Calculated properties

Q: What does DFT-PBEsol give for neutral Ge on the Pd site in YPdZnGe2 (yttrium palladium zinc germanide) (space group No. 119) (25 atoms per supercell)?
A: The average DOS within approximately ±0.4 eV of the Fermi level is 0.336 states/eV per atom.

Q: What does BEEF-vdW give for the Cd4MgS2Te3(11-20) surface (space group No. 160) (slab thickness = 6.6 Å)?
A: The IP is 5.76 eV.

Task: estimate the DFT (LDA) result for Mg2LaAg (space group F-43m).
Answer: average DOS within approximately ±0.4 eV of the Fermi level 0.619 states/eV per atom

Task: estimate the DFT-PBEsol result for the (100) face of CaMnIrGe2 (calcium manganese iridium germanide) (space group No. 119) (slab thickness = 8.0 Å).
Answer: work function 3.89 eV

Q: What does DFT-PBEsol give for MgGa2SeSTe2 (space group P1)?
A: The volume per atom is 27.4 Å^3/atom.

Task: estimate the DFT-HSE06 result for the (11-20) surface of Ba2BiI (space group R-3m) (12.6 Å film).
Answer: E_vac − E_CBM 2.33 eV

Q: What does DFT-r2SCAN give for GeHf2Si7Ti2 (space group No. 5)?
A: The lattice parameter a is 8.728 Å, the lattice parameter b is 8.498 Å and the lattice parameter c is 4.940 Å.

Task: estimate the DFT-PBEsol result for the (11-20) face of LaFe2Si (lanthanum iron silicide) (space group No. 160) (slab thickness = 5.9 Å).
Answer: work function 3.65 eV

Q: What does rigid-ion Morse (force field) give for Ba3CaO4 (barium calcium oxide) (space group No. 221)?
A: The volume per atom is 19.2 Å^3/atom.

Q: What does DFT-PBEsol give for a Zr-on-Hf substitution (site 1 of 2) in Hf4NbC5 (hafnium niobium carbide) (space group No. 12) (site fraction 1/12)?
A: The average DOS within approximately ±0.4 eV of the Fermi level is 0.218 states/eV per atom.

Task: estimate the DFT-r2SCAN result for Mg2Au9 intermetallic (space group No. 12).
Answer: average DOS within approximately ±0.4 eV of the Fermi level 0.246 states/eV per atom

Task: estimate the DFT-HSE06 result for ZrFeP (zirconium iron phosphide) (space group No. 62).
Answer: enthalpy of formation -0.73 eV per atom